DFT results

According to r2SCAN+U, MnP₂O₈ (space group C2/c, #15) has a rms displacement along one axis at 0 K (Mn) of 0.036 Å, a rms displacement along one axis at 0 K (P) of 0.039 Å and a rms displacement along one axis at 0 K (O) of 0.057 Å.

At the r2SCAN+rVV10 level, the 197Au Mössbauer spectrum of C₁₈H₁₃AuFP (space group P-1, #2) shows a quadrupole splitting (Au) of -8.75 mm/s, a field gradient Vzz (Au) of -82.0 ×10²¹ V/m² and a field gradient's asymmetry (Au) of 0.18.

At the DD-RSH-CAM level, a missing beryllium atom (v_Be) in Be₂SnSiAs₄ (space group I-4, #82) (multiplicity 2, Wyckoff letter c, fractional position 0, 0.5, 0.25) (remark: further charges may be stable) shows a transition level above valence band (+2/0) of 0.12 eV, a transition level below conduction band (+2/0) of 1.21 eV, a transition level above valence band (0/-1) of 0.30 eV, a transition level below conduction band (0/-1) of 1.04 eV, a transition level above valence band (-1/-2) of 0.52 eV and a transition level below conduction band (-1/-2) of 0.82 eV.

At the DFT (r2SCAN) level, Ba₁₂PtAg₆ (space group R-3, #148) shows a magnetic moment of 0.00 μB per atom.

According to r2SCAN+rVV10 shifted to the HSE06 gap, RbBr6Cl (space group P1) has a Abbe number of 7.4.

According to HSE06 with spin–orbit coupling, holes in Ag3SbSe4 (space group I-42m) has a Seebeck coefficient at 600 K (doping 1e+18 per cm³) of 448 μV/K, a Seebeck coefficient at 600 K (doping 1e+19 per cm³) of 421 μV/K, a Seebeck coefficient at 600 K (doping 1e+20 per cm³) of 238 μV/K and a Seebeck coefficient at 600 K (doping 1e+21 per cm³) of 107 μV/K.

According to r2SCAN with spin–orbit coupling, Cr₂Ni₉Sb (space group P4/mmm, #123) has a magnetic anisotropy constant of 0.47 MJ/m³, a magnetic anisotropy energy of 0.20 meV per magnetic atom, a magnetic anisotropy field of 2.8 T, a magnetic hardness parameter of 1.81 and a bound on the energy product of 36 kJ/m³.

At the r2SCAN with spin–orbit coupling level, holes in laitakarite (Bi4Se3) (space group R-3m) (remark: The undoped crystal's own electrons and holes change the coefficient by 10 μV/K or more up to 10²⁰ per cm³ at 300 K, up to 10²⁰ at 600 K and up to 10²¹ at 900 K, and the second set's often at heavier doping and lower temperature too. Those values, of which some even have their sign reversed, hang on the overlap, and on giving electrons and holes the same relaxation time. r2SCAN can close a real gap. HSE06 gives these bands no gap) shows a highest power factor over relaxation time (300 K) of 4.4 ×10¹⁰ W/(m K² s).

At the DFT (r2SCAN) level, Na₂MgNpSe₄ (space group P2/m, #10) shows an energy above hull of 15 meV/atom.

According to r2SCAN with spin–orbit coupling, LaRu₃Ga₂ (space group P6/mmm, #191) has an orbital moments (spins along c, La) of -0.010 μB, an orbital moments (spins along c, Ru) of 0.073 μB, an orbital moments (spins along c, Ga) of -0.002 μB, an orbital moments (spins along a, La) of -0.018 μB, an orbital moments (spins along a, Ru) of 0.073 μB and an orbital moments (spins along a, Ga) of -0.003 μB.

At the r2SCAN with spin–orbit coupling level, LaCo5P3 (space group Cmcm) shows a magnetic anisotropy constant of 0.016 MJ/m³, a magnetic anisotropy energy of 0.0023 meV per magnetic atom, a magnetic anisotropy field of 0.12 T, a magnetic hardness parameter of 0.43 and a bound on the energy product of 20 kJ/m³.

According to r2SCAN with HSE06 band edges, interstitial Ag in Ag2PO3F (space group C2/c) (remark: further charges may be stable) has a transition level below conduction band (+1/-1) of 0.56 eV.

At the DFT (r2SCAN) level, Nb₄Cr₃Ru (space group Pmmm, #47) shows an elastic constant (C66) of 36.2 GPa.

At the DFT (r2SCAN) level, CaAlTaO₅ (space group C2/c, #15) shows an electron polaron mass of 3.5 m_e.

At the r2SCAN with HSE06 band edges level, a tungsten-for-niobium substitution (W_Nb) in Nb₂O₂(SO₄)₃ (space group Pna2₁, #33) (4a site at x = 0.06, y = 0.12, z = 0, growth conditions giving the lowest defect formation energy) shows a formation energy with Fermi level in mid gap of -0.08 eV.

At the DFT (r2SCAN) level, Pt5CuSi (space group P4/mmm) shows a field gradient Vzz (Si) of 0.14 ×10²¹ V/m².

According to DFT (r2SCAN), CuAg₂Au (space group P4mm, #99) has a field gradient Vzz (Au) of 4.57 ×10²¹ V/m² and a field gradient's asymmetry (Au) of 0.00.

According to r2SCAN+rVV10, Ba₂MgCu₂ (space group R-3m, #166) has a quadrupole coupling size (Mg) of 13.3 MHz, a highest NQR line (Mg) of 3.98 MHz, a field gradient Vzz (Cu) of 6.15 ×10²¹ V/m², a quadrupole coupling size (Cu) of 32.7 MHz and a highest NQR line (Cu) of 16.4 MHz.

According to DFT (r2SCAN), an a-Al₀.₈Ba₀.₂O₁.₄/4H-SiC gate stack (remark: a learned potential made the glass) has an insulator density of 3.348 g/cm³ and an insulator's optical permittivity of 2.614.

At the r2SCAN with HSE06 band edges level, an antimony-on-arsenic antisite defect (Sb_As) in SbO(AsO₄) (space group P2₁2₁2₁, #19) (growth conditions giving the lowest defect formation energy) shows a formation energy with Fermi level in mid gap of 0.95 eV.

At the DFT (r2SCAN) level, the 197Au Mössbauer spectrum of Ba₆Pd₂AgAu (space group R3, #146) shows a quadrupole splitting (Au) of -0.28 mm/s, a field gradient Vzz (Au) of -2.65 ×10²¹ V/m² and a field gradient's asymmetry (Au) of 0.00.

At the r2SCAN with spin–orbit coupling level, CrV3S6 (space group P6322) shows a magnetic anisotropy constant of -0.076 MJ/m³ and a magnetic anisotropy energy of -0.019 meV per magnetic atom.

According to HSE06 with spin–orbit coupling, Ag₂HgGeSe₂S₂ (space group Fmm2, #42) has a undoped Seebeck coefficient (600 K) of -478 μV/K and a undoped Seebeck coefficient (900 K) of -316 μV/K.

At the r2SCAN with spin–orbit coupling level, Ba₂GeAs₂ (space group P2₁/c, #14) (remark: The undoped crystal's own electrons and holes change the coefficient by 10 μV/K or more up to 10¹⁸ per cm³ at 600 K and up to 10¹⁹ at 900 K, and the second set's often at heavier doping and lower temperature too. Those values, of which some even have their sign reversed, hang on the gap, and on giving electrons and holes the same relaxation time. r2SCAN usually makes a gap too narrow. HSE06 gives these bands a gap of 0.91 eV) shows a undoped conductivity over relaxation time (third, 300 K) of 4.2e-06 ×10¹⁸ per Ω m s.

At the DFT (r2SCAN) level, CrMnRuGe (space group I-4m2, #119) shows a plasma frequency of 3.29 eV, a rms Fermi velocity of 3.85 ×10⁵ m/s, a resistivity times mean free path of 19.1 ×10⁻¹⁶ Ω m², a lowest plasma frequency of 2.96 eV, a highest plasma frequency of 3.87 eV and a resistivity times mean free path along best axis of 15.5 ×10⁻¹⁶ Ω m².

According to r2SCAN+rVV10, P63/mmc CuS(0001) on C2/m Ni3Sn4(100) has a shortest distance across of 2.13 Å.

According to r2SCAN with HSE06 band edges, Ge on Ta's site in GeTa2O6 (space group Cc) (site 4a at 0.16 0.25 0.37, in the growth that favours it most) (remark: further charges may be stable) has a formation energy with Fermi level in mid gap of 0.93 eV.

At the r2SCAN with spin–orbit coupling level, MgRu₂O₆ (space group P4₂/mnm, #136) shows an orbital moments (spins along c, Ru) of -0.013 μB and an orbital moments (spins along a, Ru) of -0.011 μB.

According to DFT (r2SCAN), Y₄RhIn (space group C2/c, #15) has a field gradient Vzz (Rh) of 10.4 ×10²¹ V/m², a field gradient's asymmetry (Rh) of 0.28, a field gradient Vzz (In) of 9.81 ×10²¹ V/m², a field gradient's asymmetry (In) of 0.77, a quadrupole coupling size (In) of 183 MHz and a highest NQR line (In) of 29.0 MHz.

At the DFT (r2SCAN) level, MnPdAu (space group Cm, #8) shows a field gradient Vzz (Au) of -7.07 ×10²¹ V/m², a field gradient's asymmetry (Au) of 0.78, a quadrupole coupling size (Au) of 93.5 MHz and a highest NQR line (Au) of 51.3 MHz.

According to r2SCAN with HSE06 band edges, a chlorine-for-oxygen substitution (Cl_O) in zircon-type YVO₄ (growth conditions giving the lowest defect formation energy) (remark: further charges may be stable) has a formation energy with Fermi level in mid gap of 0.96 eV.

At the DFT (r2SCAN) level, CoFeTe₄ (space group P2₁/c, #14) shows an energy above hull of 47 meV/atom, a cohesive energy of 3.16 eV/atom, a states at Fermi level of 0.26 per eV per atom, an unenhanced Sommerfeld coefficient of 3.66 mJ/(mol K²), a density of 7.77 g/cm³ and a formation energy with spin-orbit coupling of -0.074 eV/atom.